First-principles data

1. Ca single atom on a free-standing 1H-TaS2 monolayer with a single O-for-S substitution in the top S layer, at the saddle point for penetration through the sheet: rev-vdW-DF2 nearest-neighbour Ca–Ta distance 3.07 Å, E_def of the sheet 5.42 eV